Simulation summary

formula, space group, method, result, observed
Ca3YPd4 intermetallic, P4/mmm, r²SCAN, "number of electrons in occupied 4d states per Y atom 2.0; yttrium 4d band centre (filled states only, Fermi level at zero) -2.54 eV; number of electrons in occupied 4d states per Pd atom 9.6; palladium 4d band centre (filled states only, Fermi level at zero) -2.91 eV", -
V2W3 intermetallic, P-1, r²SCAN, ρ × λ (worst axis) 11.5 ×10⁻¹⁶ Ω m², -
Hf3O3N2, Cmcm, r²SCAN, shear modulus G 83.0 GPa; modulus of elasticity 218 GPa; Poisson ratio 0.31; mass density 9.10 g cm⁻³; bulk modulus 194 GPa; universal anisotropy factor AU 0.88, -
TiGeAs, P4/nmm, r²SCAN, average QTAIM charge of Ti 1.42 e; average QTAIM charge of Ge -0.50 e; average QTAIM charge of As -0.92 e, -
ErRhIn, P-62m, r²SCAN, 400–700 nm absorption cross section per volume of a sphere in water in the small-particle limit 17 μm²/μm³; 700–1350 nm absorption cross section per volume of a sphere in water in the small-particle limit 6.1 μm²/μm³, -
CsCl-type CdNd, -, r²SCAN, position of the reflectivity dip 450 nm; reflectance R(λ_dip) 46 %, -
Mg5Au4In intermetallic, P4/mmm, r²SCAN, Fermi-level DOS including spin-orbit effects 0.28 per eV per atom, -
CrSeS, P-3m1, r2SCAN+rVV10, "K/μ 1.82; longitudinal sound velocity vL 3.76 km s⁻¹; S-wave velocity VS 2.12 km s⁻¹; average sound velocity 2.36 km s⁻¹; Debye temperature 265 K; κph,min 0.63 W m⁻¹ K⁻¹", -
CaHfIr2Al intermetallic, I-4m2, r²SCAN, "number of electrons in occupied 5d states per Hf atom 3.0; hafnium 5d band centre (filled states only, Fermi level at zero) -2.86 eV; number of electrons in occupied 5d states per Ir atom 8.2; iridium 5d band centre (filled states only, Fermi level at zero) -2.92 eV; number of electrons in occupied 3p states per Al atom 2.2; aluminum 3p band centre (filled states only, Fermi level at zero) -3.46 eV", -
CaRuB2O6, R-3, r²SCAN, electron effective mass m* 6.80 m_0, -
CaScB2O6, R-3, r²SCAN, average QTAIM charge of Ca 1.66 e; average QTAIM charge of Sc 2.18 e; average QTAIM charge of B 2.42 e; average QTAIM charge of O -1.45 e, -
Fe2Na2OSe2, I4/mmm, r²SCAN, electric field gradient (EFG) Vzz at sodium nuclei -0.32 ×10²¹ V/m²; sodium electric field gradient (EFG) asymmetry parameter 0.03; absolute value of the nuclear quadrupole coupling constant of sodium 0.795 MHz; highest nuclear quadrupole resonance frequency of sodium 0.398 MHz; electric field gradient (EFG) Vzz at iron nuclei 9.57 ×10²¹ V/m²; iron electric field gradient (EFG) asymmetry parameter 0.18, -
Na4OBr2, I4/mmm, HSE, calculated minimum direct band gap 3.46 eV; calculated band gap including spin-orbit coupling 3.44 eV, -
Li6NIBr2, C2/m, r²SCAN, electron effective mass for density of states calculations 0.45 m_0; 300 K effective density of conduction-band states NC 7.6e+18 cm^-3; energy offset of the second conduction band from the first 0.20 eV; mh 4.3 m_0; valence-band density-of-states effective mass 11 m_0; effective density of states at the valence band edge at 300 K 8.6e+20 cm^-3, -
double perovskite MnNiBi2O6, P21/c, HSE, calculated minimum direct band gap 2.09 eV; calculated band gap including spin-orbit coupling 1.84 eV, -
NaInP2O7, C2, r²SCAN, dNN(P–O) 1.51 Å; dNN(In–O) 2.13 Å; dNN(Na–O) 2.26 Å, -
SrIn3Ga, I4mm, r²SCAN, 400–700 nm absorption cross section per volume of a sphere in water in the small-particle limit 10 μm²/μm³; 700–1350 nm absorption cross section per volume of a sphere in water in the small-particle limit 4.5 μm²/μm³, -
Ca3Ge(SO4)2(OH)6·3H2O, P63/mmc, r2SCAN shifted to the HSE06 gap, n(0) 1.58; electronic contribution to the dielectric constant 2.50; refractive index n (λ = 589 nm) 1.59; long-wavelength birefringence 0.022; refractive-index anisotropy at 589 nm 0.022; Vd 79, Ca3Ge(SO4)2(OH)6(H2O)3 (schaurteite): refractive index 1.569 (at 589 nm)
lanthanum palladium silicide LaPd5Si2, Immm, r²SCAN, ħω_p 3.60 eV; square root of the mean-square Fermi velocity 4.78 ×10⁵ m/s; interconnect figure of merit ρλ 18.9 ×10⁻¹⁶ Ω m²; lowest plasma frequency ωp 3.00 eV; maximum plasma frequency 3.96 eV; ρλ product along the best axis 15.9 ×10⁻¹⁶ Ω m², -
scandium silicide Sc6Si5, Ibam, r²SCAN, CIELAB lightness L* 76; CIELAB a* 2; CIELAB b* 0.00; CIELAB chroma C* 2, -
monoclinic GaTe, -, r2SCAN+rVV10 shifted to the HSE06 gap, calculated onset–gap separation (E_onset − E_gap) 0.30 eV; direct optical absorption onset E_onset at 10 μm⁻¹ 2.70 eV; direct absorption coefficient at 589 nm 2.7 per μm; ideal solar cell efficiency for a 0.5 μm thick absorber with direct absorption only 22.1 %, -
nickel gold fluoride NiAuF, Cmc21, r²SCAN, shear modulus G 36.7 GPa; modulus of elasticity 95.8 GPa; Poisson ratio 0.31; mass density 10.3 g cm⁻³; bulk modulus 80.7 GPa; universal anisotropy factor AU 0.58, -
barium cobalt plutonium selenide BaCoPuSe3, Cmcm, r2SCAN+rVV10, Ba 5d partial density of states at the Fermi level per eV per Ba atom 0.009; Co 3d partial density of states at the Fermi level per eV per Co atom 0.12; Pu 6d partial density of states at the Fermi level per eV per Pu atom 0.015; Pu 5f partial density of states at the Fermi level per eV per Pu atom 0.060; Se 4p partial density of states at the Fermi level per eV per Se atom 0.007, -
Sc4Cu2In5 intermetallic, P2/m, r²SCAN, stiffness coefficient c11 129 GPa; stiffness coefficient c12 54.6 GPa; stiffness coefficient c13 50.2 GPa; stiffness coefficient c22 105 GPa; stiffness coefficient c23 51.3 GPa; stiffness coefficient c33 145 GPa, -
cadmium gold fluoride CdAu2F12, C2/c, r²SCAN, m* of holes at 3° from the normal to (100) 6.5 m_0; hole band mass in a direction inclined at 3° to [001] 18 m_0; b-axis hole effective mass 20 m_0, -
chromium vanadium oxide CrVO3, P1, r2SCAN+U, electron effective mass for density of states calculations 15 m_0; 300 K effective density of conduction-band states NC 1.4e+21 cm^-3; spacing of the two lowest conduction bands in the spin channel of the CBM 0.03 eV; mh 16 m_0; valence-band density-of-states effective mass 11 m_0; effective density of states at the valence band edge at 300 K 9.3e+20 cm^-3, -
CuLa2SbS5, Cmc21, r²SCAN, E_hull 92 meV per atom; cohesive energy per atom 4.68 eV/atom; mass density 4.89 g cm⁻³; formation enthalpy with spin-orbit coupling -1.448 eV/atom, -
ZnNa2Si2O6, C2/c, HSE, calculated minimum direct band gap 5.53 eV; calculated band gap including spin-orbit coupling 5.53 eV, -
cesium copper sulfide CsCu4S3, P4/mmm, r²SCAN, calculated energy gap 0.00 eV, -
Y10NiZn3, P63/mmc, r²SCAN, formation energy from the elements -0.22 eV/atom, -
CaTi(SO4)3, R3c, r2SCAN shifted to the HSE06 gap, direct optical absorption onset E_onset at 1 μm⁻¹ 4.07 eV; calculated onset–gap separation (E_onset − E_gap) 0.04 eV; direct optical absorption onset E_onset at 10 μm⁻¹ 4.28 eV; direct absorption coefficient at 589 nm 0.00 per μm; ideal solar cell efficiency for a 0.5 μm thick absorber with direct absorption only 0.0 %, -
BaAuSn3, I4mm, r²SCAN, B0 56 GPa, -